Computed values

Q: What does r2SCAN on HSE06 geometries give for Au on Al's site in wurtzite AlN in P63mc (charge 0, spin 1, about C1 symmetry, nucleus: Al with 4 N at 1.88 to 1.90 Å, 3.12 Å from the atom with the most spin) (remark: the isotropic part lacks core polarization)?
A: The isotropic ²⁷Al hyperfine coupling a is -7.02 MHz and the axial ²⁷Al hyperfine coupling b (A∥ = a + 2b) is 0.26 MHz.

Task: estimate the RPBE result for Ta grain-boundary diffusion in bcc Mo, Σ9 (114)/[1-10] symmetric tilt boundary (remark: the same calculation in r2SCAN missed its lab check).
Answer: activation energy including any defect formation (along [22-1]) 3.38 eV

Task: estimate the RPBE ΔSCF on r2SCAN+rVV10 geometries result for a C atom (bonded to 3 H and O) of intact adsorbed Hf(MeCp)2Me(OMe) on adsorbate-free Ru(0001) (at a coverage of 0.63/nm²) (remark: its lab check passed, but had no case like this; partly dissociated, with a bond stretched by over 18%; at best metastable, as a reacted form is lower).
Answer: core-level C 1s binding energy (from the Fermi level, calibrated to one measured line) 285.94 eV

Q: What does HSE give for a zirconium–vacancy defect pair (Zr$_{Ga}$–Va$_{Ga}$) in β-Ga$_{2}$O$_{3}$ (Ga sites: CN = 4 to O, d$_{avg}$ = 1.84 Å, and CN = 4 to O, d$_{avg}$ = 1.84 Å, M = 1 μB (q = -1), 0 μB (q = -2), metastable at q = -1) (remark: it has rearranged away from the named sites; one charge is never the lowest (negative U); the host also self-traps holes; such energies were too low in their lab check)?
A: The vertical emission energy if radiative (hole capture at charge -2) is 0.40 eV and the vertical photoionization energy (hole release from charge -1) is 2.84 eV.

Q: What does LDA on PBEsol geometries give for a random distribution of Sn on the Si sublattice of cubic cobalt silicide CoSi$_{2}$ in Fm-3m (12.1 defects per 100 lattice sites, i.e. 18% of the Si sublattice)?
A: The density of states at the Fermi level is 0.36 states/(eV atom).

Q: What does binary-encounter-Bethe (BEB) theory on G0W0 levels//ωB97X-D3(BJ) give for gaseous W(CO)2(N2) (name: dicarbonyl(dinitrogen)tungsten) (remark: not checked against measurements)?
A: The total electron-impact ionization cross section at 8 eV is 0.233 Å², the total electron-impact ionization cross section at 10 eV is 1.48 Å², the total electron-impact ionization cross section at 12 eV is 2.61 Å², the total electron-impact ionization cross section at 15 eV is 4.14 Å², the total electron-impact ionization cross section at 20 eV is 7.51 Å² and the total electron-impact ionization cross section at 30 eV is 12.2 Å².

Task: estimate the r2SCAN+rVV10 result for initially bare, fully dehydroxylated (siloxane-bridged) α-quartz SiO$_{2}$(0001) after loss of 1.4 O/nm² and uptake of 2 Cl per O lost (1.44 nm² surface cell) (remark: a rebuilt layer, which a real surface needn't reach).
Answer: number of broken back bonds in the cell 7

Task: estimate the HSE result for a beryllium–scandium defect pair (Be$_{Si}$–Sc$_{Si}$) in 4H-CSi (4H polytype, charge -2, spin 1/2, on the hexagonal site of Si and the quasi-cubic site of Si, about Cs symmetry, nucleus: Si with 4 C at 1.86 to 1.89 Å, 4.5 Å from the atom with the most spin, mean of 2 alike) (remark: the isotropic part lacks core polarization).
Answer: principal ²⁹Si hyperfine value (smallest in size) -6.48 MHz, principal ²⁹Si hyperfine value (middle in size) -6.69 MHz and principal ²⁹Si hyperfine value (largest in size) -11.8 MHz

Task: estimate the HSE06//r2SCAN+rVV10 result for the reaction O(surface) + 2 HF(g) → 2 F(surface) + H2O(g) on F-substituted SrO-terminated tetragonal SrTiO$_{3}$(001), initially bare, with 9.9 O per nm² each swapped for 2 F (1.21 nm² surface cell) (remark: not checked against measurements; a rebuilt layer, which a real surface needn't reach).
Answer: mean reaction energy (from zero up to this coverage) -2.31 eV and mean reaction energy (from 7.4 per nm² up to this coverage) -2.12 eV

Task: estimate the r2SCAN+rVV10 result for polar orthorhombic (Pca21) HfO2 with Mg on 6.25% of the cation sites and compensating vacancies on 3.12% of the O sites ((111) film at -2% biaxial strain, one quasi-random Hf30Mg2O62 cell, single domain, axis 1 the long one and 3 along the polarization as counted from fluorite) (remark: not checked against measurements).
Answer: piezoelectric constant d33,f of a clamped film (along its normal) -2.71 pm/V

Q: What does GGA-PBEsol give for H diffusion along the coincidence interface of Cu(111) with Ti(0001) (matched at 4:3 surface cells, rotated by 30°, Ti strained by -0.6% and -0.6%) (remark: the same calculation in r2SCAN missed its lab check; an idealized interface; the defect probably lies lower away from the interface)?
A: The migration barrier of the interstitial H (along [-101]) is 0.35 eV and the migration barrier of the interstitial H (along [1-21]) is 0.35 eV.

Task: estimate the ωB97X-D3(BJ) result for the gas-phase reaction Ru(C2H5)Cp(CO)2 + Si(NH2)4 → Ru(C2H5)(NH2)(CO)2 + Si(NH2)3(cyclo[CHCHCHCHCH]) (second reactant: a molecular model of an amino group; surface modeled: silicon nitride) (remark: another of the model's groups binds in the highest saddle, which may lie too low).
Answer: transition-state entropy at 298 K and 1 bar (relative to the separated reactants, singlet path, step 2 of 2) -204.8 J/(mol K) and zero-point contribution to the transition-state enthalpy (relative to the separated reactants, singlet path, step 2 of 2) 7.1 kJ/mol

Q: What does ωB97M-V with measured sublimation enthalpies give for the reaction 3 WO2Cl2(g) + 2 CH3CH2I(g) → W(s) + 2 WOCl3(g) + 4 CO(g) + 4 H2(g) + 2 HI(g) (remark: this method missed its lab check)?
A: The reaction enthalpy at 298 K is 6.65 eV.

Task: estimate the r2SCAN-D4/SMD//B3LYP-D4 with no outer waters result for the aqueous conversion of [Co(C5H7NO4)(H2O)3] (octahedral, quartet, ligand bound by 1 amine N and 2 carboxyl O) to [Co(C5H7NO4)(H2O)5] (octahedral, quartet, ligand bound by 1 carboxyl O) (balanced by liquid water; ligand, in any protonation state: L-glutamate) (remark: not checked against measurements).
Answer: standard Gibbs energy change at 25 °C 27.8 kJ/mol

Task: estimate the ωB97X-D3(BJ) result for the gas-phase abstraction Co(Me-amd)2 + CH3 → Co(CH3NC(CH2)NCH3)(Me-amd) + CH4 (Me-amd: N,N'-dimethylacetamidinate).
Answer: C-H distance (reacting bond in the first reactant) 1.10 Å, C-H Mayer bond order (reacting bond in the first reactant) 0.94, Hirshfeld charge on the Co in the first reactant 0.37 e and Hirshfeld charge on the C at the reaction site in the first reactant -0.11 e

Task: estimate the rev-vdW-DF2 result for an ordered monolayer of the phosphonic acid C18H39O3P (R-PO(OH)2 → RPO3* + H2, R = octadecyl) on bare Ni(111) substrate (molecular coverage 3.21 nm⁻², 1 per periodic cell) (remark: not checked against measurements; uncertain by about 0.2 μB).
Answer: change in the ferromagnetic slab's spin moment on coating 0.4 μB per molecule